DFT results

Q: What does DFT (r2SCAN) give for cubic antiperovskite Ni3ZnN?
A: The magnetic moment is 0.00 μB per atom.

Q: What does DFT (r2SCAN) give for CsHf(OH)5 in Cm?
A: The magnetic moment is 0.00 μB per atom.

Q: What does DFT (r2SCAN) give for Hf2CN in R-3m?
A: The magnetic moment is 0.00 μB per atom.

Q: What does DFT (r2SCAN) give for TlVO2F2 in Pbcm?
A: The magnetic moment is 0.00 μB per atom.

Task: estimate the r2SCAN+rVV10 result for CaLuTe2 in R-3m.
Answer: magnetic moment 0.00 μB per atom

Task: estimate the DFT-PBE result for YCdIn2 in P4/mmm.
Answer: magnetic moment 0.00 μB per atom

Q: What does r2SCAN+rVV10 give for KSr2TaO5 in Immm?
A: The magnetic moment is 0.00 μB per atom.

Task: estimate the DFT (r2SCAN) result for Pb2DySbO6 in R-3 (remark: 4f moments left out).
Answer: magnetic moment 0.00 μB per atom

Task: estimate the DFT (r2SCAN) result for ScTc in Pmma.
Answer: magnetic moment 0.00 μB per atom

Task: estimate the rev-vdW-DF2 result for Mg2BeBr6 in P-31m.
Answer: magnetic moment 0.00 μB per atom

Task: estimate the DFT (r2SCAN) result for ordered Na0.5Li0.5BeF3 in Pbca.
Answer: magnetic moment 0.00 μB per atom

Q: What does DFT (r2SCAN) give for BaP8 in C2/m?
A: The magnetic moment is 0.00 μB per atom.